Computed values

* Sc2Fe3Co (R-3m): r²SCAN maximum ρλ over the transport axes 20.3 ×10⁻¹⁶ Ω m², degree of transport spin polarisation 48 %
* orthorhombic VRh (Cmmm): r²SCAN maximum ρλ over the transport axes 22.3 ×10⁻¹⁶ Ω m²
* orthorhombic Sc3CoCu2 (Cmmm): r²SCAN maximum ρλ over the transport axes 21.0 ×10⁻¹⁶ Ω m²
* Sr3Al2Si4 (C2/m): r²SCAN maximum ρλ over the transport axes 521 ×10⁻¹⁶ Ω m²
* tetragonal NiCu5Zn4 (P4/mmm): r²SCAN maximum ρλ over the transport axes 9.46 ×10⁻¹⁶ Ω m², degree of transport spin polarisation 15 %
* hexagonal Sc4AuC3 (P63/mmc): r²SCAN maximum ρλ over the transport axes 109 ×10⁻¹⁶ Ω m²
* orthorhombic Ho2Ru3Ge5 (Ibam): r²SCAN maximum ρλ over the transport axes 223 ×10⁻¹⁶ Ω m²
* NiIr5 (Pmmn): r²SCAN maximum ρλ over the transport axes 9.36 ×10⁻¹⁶ Ω m²
* tetragonal NiPd6In (P4/mmm): r²SCAN maximum ρλ over the transport axes 11.5 ×10⁻¹⁶ Ω m², degree of transport spin polarisation 34 %
* tetragonal Sr2IrPtN (P4/mmm): r²SCAN maximum ρλ over the transport axes 389 ×10⁻¹⁶ Ω m²
* tetragonal CaIrPtGa2 (P4/nmm): r²SCAN maximum ρλ over the transport axes 22.0 ×10⁻¹⁶ Ω m²
* orthorhombic LaAgGa2 (Cmcm): r²SCAN maximum ρλ over the transport axes 31.1 ×10⁻¹⁶ Ω m²
* rhombohedral Sr2LaCu9 (R-3m): r²SCAN maximum ρλ over the transport axes 18.6 ×10⁻¹⁶ Ω m²
* monoclinic NiPt2Sn4 (C2/m): r²SCAN maximum ρλ over the transport axes 18.1 ×10⁻¹⁶ Ω m²
* orthorhombic Cu14ZnAs (Amm2): r²SCAN maximum ρλ over the transport axes 14.5 ×10⁻¹⁶ Ω m²
* tetragonal ThAsTe (P4/nmm): r2SCAN+rVV10 maximum ρλ over the transport axes 408 ×10⁻¹⁶ Ω m²
* orthorhombic La3Ag5 (Fdd2): r²SCAN maximum ρλ over the transport axes 31.3 ×10⁻¹⁶ Ω m²
* tetragonal BaNiIrAs2 (I-4m2): r²SCAN maximum ρλ over the transport axes 26.6 ×10⁻¹⁶ Ω m²
* V2PdPt3 (Cmmm): r²SCAN maximum ρλ over the transport axes 18.9 ×10⁻¹⁶ Ω m²
* CaIr2Al9 (P6/mmm): r²SCAN maximum ρλ over the transport axes 35.0 ×10⁻¹⁶ Ω m²
* Nb5Co (Cmmm): r²SCAN maximum ρλ over the transport axes 9.56 ×10⁻¹⁶ Ω m², degree of transport spin polarisation -17 %
* monoclinic Sr5Rh2Zn5 (C2/m): r²SCAN maximum ρλ over the transport axes 41.5 ×10⁻¹⁶ Ω m²
* tetragonal Sc2Ni2Ag (P4/mbm): r²SCAN maximum ρλ over the transport axes 12.4 ×10⁻¹⁶ Ω m²
* rhombohedral ZnIn2Bi (R3m): r2SCAN+rVV10 maximum ρλ over the transport axes 15.5 ×10⁻¹⁶ Ω m²
* ScHf2NbCo8 (R3m): r²SCAN maximum ρλ over the transport axes 19.4 ×10⁻¹⁶ Ω m², degree of transport spin polarisation 29 %
* orthorhombic ScW6Mo5 (Immm): r²SCAN maximum ρλ over the transport axes 10.8 ×10⁻¹⁶ Ω m²
* tetragonal Ca2Pd5Cu2Ag (P4/mbm): r²SCAN maximum ρλ over the transport axes 31.8 ×10⁻¹⁶ Ω m²
* Sr2Cu3Si (Pmm2): r²SCAN maximum ρλ over the transport axes 30.2 ×10⁻¹⁶ Ω m²
* tetragonal CaRhGe (P4/nmm): r²SCAN maximum ρλ over the transport axes 19.5 ×10⁻¹⁶ Ω m²
* orthorhombic VWB2 (Pmc21): r²SCAN maximum ρλ over the transport axes 11.9 ×10⁻¹⁶ Ω m²
* hexagonal HfMn6Si6 (P6/mmm): r²SCAN maximum ρλ over the transport axes 49.8 ×10⁻¹⁶ Ω m²
* AgMnSe2 (P-3m1): r²SCAN maximum ρλ over the transport axes 39.6 ×10⁻¹⁶ Ω m², degree of transport spin polarisation 100 %